Computed values

Sc2PBi in P63/mmc / LDA (remark: doubtful: it relaxed to a cell whose proportions differ from the given one's by over 8%; without LO-TO splitting) / highest phonon wavenumber at q = 0 (without LO–TO splitting) 348 cm-1
PNO2F6 in C2/m, at a pressure of 2 GPa / SevenNet-l3i5+D3(BJ) (machine-learned potential) / atomic volume 11 Å³ per atom
HRhS2 in Pmn21 / rVV10 / minimum optical phonon frequency ω_min at the Γ point (imaginary modes negative) 95.18 cm-1
Fe2AlSi in Fm-3m / HSE06 / calculated VBM–CBM gap 0.0 eV
Ta2Pd in I4/mcm / PBEsol / C33 428.6 GPa / C44 80.01 GPa / free-carrier plasma energy averaged over all directions 3.671 eV / free-carrier plasma energy in the ab plane 3.267 eV / Drude ħω_p (c-axis component) 4.369 eV / ⟨ρλ⟩ (orientational average) 12.00 10⁻¹⁶ Ω m²
V2MoCr in Fm-3m / HSE06 (remark: doubtful: it includes the strain energy of another functional's geometry) / ΔE_f 0.2 eV atom⁻¹
ZnPb3O4 in Pmm2 / r2SCAN+rVV10 (remark: doubtful: two programs disagree under rVV10) / c lattice constant 4.745 Å
ZrGa2 in P6/mmm, strained +3% in shear between [0001] and [11-20] / SOGGA (remark: without LO-TO splitting) / highest phonon wavenumber at q = 0 (without LO–TO splitting) 303 cm-1
Al2CS in I-42d / DD-r2SCANH / calculated VBM–CBM gap 2.9 eV
LaAu2Al in R-3m / r2SCAN / atomic volume 23 Å³ per atom
ScTaO4 in Cmc21 / r2SCAN / ΔE_f -3.3 eV atom⁻¹
B2PAs in I-42d, -1.5% [110] uniaxial strain / r2SCAN (remark: without LO-TO splitting) / highest phonon wavenumber at q = 0 (without LO–TO splitting) 801 cm-1
CaLaAgS3 in P21/m / TASK / CBM effective mass 0.56 m_0
Ca2Zn3CdSe4Te2 in P1 / MS-B86bl / CBM effective mass 0.17 m_0
Mg6TlGaN in F-43m / r2SCAN / ρ_calc 4.354 g/cc / mean NN distance 2.346 Å / lattice parameter a 8.715 Å / Tl–neighbour distance averaged over the 12 closest atoms 3.082 Å / Ga–neighbour distance averaged over the 12 closest atoms 3.082 Å
ZrTaAlC in P63mc, at the lattice parameters of TiTaAlC / LDA / density of electronic states g(E) within roughly 0.2 eV on either side of the Fermi level 0.281 states/eV per atom
BaMgAg2Au in Imm2 / PBEsol / B_0 54 GPa
ZrTiPd in Cmcm / HSE06 / calculated VBM–CBM gap 0.0 eV
Al2TaNbO8 in Immm / HSE06 / calculated VBM–CBM gap 3.2 eV
Hf4Ni4AlGaSb2 in I-4 / SCAN (remark: doubtful: it includes the strain energy of another functional's geometry) / ΔE_f -0.8 eV atom⁻¹
CaCu2Zn2B in P4/mmm / OFR2 / atomic volume 15 Å³ per atom
tetragonal SrC2, biaxially strained by -4.5% in the (001) plane, cell otherwise fixed / SCAN0 / calculated lowest direct bandgap 4.444 eV
Zr4AlGe in I422 / PBEsol (remark: without LO-TO splitting) / highest phonon wavenumber at q = 0 (without LO–TO splitting) 326 cm-1
K3Ag3P2 in R-3m / r2SCAN / CBM effective mass 0.31 m_0